First-principles data

Task: estimate the PBEsol on HSE06 geometries result for the F–C complex (F_O–C_O) in corundum (Al₂O₃) (spin-1 center in the +1 charge state, symmetry close to C1) (remark: such values missed their lab check; the ground state is unsure; not corrected for spin contamination; values under 150 MHz may be the supercell's).
Answer: DSS 18118 MHz and magnitude of the spin-spin contribution to the fine-structure parameter E 110 MHz